DFT results

## amorphous silicon nitride with excess silicon and 13 at.% incorporated H (SiN:H, simulated as Si$_{52}$N$_{56}$H$_{16}$), reaction Si-N + HCl → Si-Cl + H-N of one molecule with one Si-N bond, at one 1.76 Å bond picked for a low transition state, with the attacked Si bonded to 3 N and 1 Si, and the leaving N to 3 Si at angles of 106° and 117° to the bond, with the molecule beside it, before it reacts
r2SCAN+rVV10 results
remark: the glass is a bond-switching model
Bader charge on the attacked Si atom: 2.45 e
q$_{Bader}$(leaving N): -2.28 e
Bader effective charge of the Cl atom originating from the molecule: -0.38 e
Bader charge on the transferred H atom: 0.34 e

## amorphous SiC:H dielectric whose H atomic fraction is 42% (represented by Si$_{40}$C$_{44}$H$_{60}$), reaction Si-H + H2S → Si-SH + H2 of one molecule with one Si-H bond, at one 1.49 Å bond picked as typical, with the attacked Si bonded to 2 H and 2 C, and the leaving H to 1 Si, in the product
r2SCAN+rVV10 results
remark: the glass is a bond-switching model
Bader charge on the attacked Si atom: 2.70 e
Bader effective charge of the S atom originating from the molecule: -0.66 e